SrInP (P3m1), Zn substituting for In, 1 in 9 by HSE06 (remark: doubtful: it includes the strain energy of another functional's geometry) => substitution energy 0.72 eV
orthorhombic Hf2 O1 (Pnnm) by PBEsol => density of states within about 0.4 eV of the Fermi level 0.371 states/eV per atom
AgNO3 (P21212) by DD-RSH-CAM => calculated band gap 6.30 eV
monoclinic Bi1 In4 La3 O12 (Pm) by PBEsol => volume 13.9 Å³ per atom
tetragonal As4 Si2 Sn1 (P$\bar{4}$2m), neutral As-site vacancy, 28-atom supercell, elemental reference states by SevenNet-l3i5 (machine-learned potential) => formation energy 0.94 eV
Fe1 Ni4, (100) thin film, roughly 7 Å in thickness, a {211} face of the cubic parent, outermost nickel substituted with platinum by PBEsol => mean distance to the nearest neighbour 2.421 Å, height between the outermost atoms 6.609 Å, distance from a replaced site to the nearest atom of the rest of the film 2.498 Å
CuAl2-type Ta$_{2}$Ni (I4/mcm), Sn replacing Ta, 1-in-16 replacement by PBEsol => substitution energy 0.29 eV
Ba2Ag4InSn3 (C222), Cd substituting for Sn (5-fold site), 1 in 9 by BEEF-vdW (remark: doubtful: it includes the strain energy of another functional's geometry) => substitution energy 0.32 eV